DFT results

We ran rev-vdW-DF2//r2SCAN+rVV10 on the reaction O-Mn(EtCp)* + N2H4 → O-Mn(NHNH2)* + EtCpH (co-reactant's ligand exchange; following O-H* + Mn(EtCp)2 → O-Mn(EtCp)* + EtCpH; the grafted Mn is bonded to one O and one OH of the surface) on α-cristobalite SiO2(101) with 4.9 single Si-OH groups per nm² (lateral cell area of 1.63 nm²) (remark: not checked against measurements) and found that its adsorption energy before reaction (negative if bound) is -0.84 eV, its reaction energy with both reactants and products at infinite separation is 0.63 eV, its energy of the adsorbed products relative to the separated reactants, before desorption is -0.20 eV and its desorption energy E_des (gaseous product) is 0.82 eV.